Calculated properties

first intermediate in the aqueous cleavage of the Hf-O bond of Hf(OH)3-OZr(OH)3 (a cluster model of doped or mixed HfO2) by H3PO4, 3 further explicit waters, etchant at 1 mol/L, a path on which the metal first binds the new group; at this point: with the bond whole and a new group other than water on the metal | ωB97M-V/SMD//B3LYP-D4 | Wiberg bond index of the Hf–O bond to the leaving group 0.49